{"formula": "interface between W (110) and ZnAl2O4 (001)", "xc": "r2SCAN+rVV10 with HSE06 band edges", "n-type SBH [eV]": 2.58}